DFT results

Crystal, Symmetry, Theory, DOS near EF (about ±0.4 eV) [states/eV per atom]
3R-niobium diselenide, -, rVV10, 0.754
calcium lanthanum selenide (Ca3La5Se8), R-3m, mTASK, 0.395